Simulation summary

the reaction Rh(CH2CHCH2)* + O* → Rh(CH2CHCH)* + OH* on Rh(100) | rev-vdW-DF2 (remark: this method puts whole depositions too far uphill) | ΔE_rxn (species adsorbed separately) -0.14 eV
amorphous In2O3 network, reaction In-O + H2 → In-H + H-O of one molecule with one In-O bond, one typical site: 2.24 Å bond, attacked In with 6 O neighbors, leaving O with 4 In neighbors, angles to the bond 97°, 99° and 111° | r2SCAN+rVV10 (remark: this method missed its lab check on reaction energies; a learned potential made the glass; other bonds change too; the search is unsure in glasses with a metal; reducing the cations instead may be far more favourable) | energy of the product minus that of the free molecule plus the empty glass 0.87 eV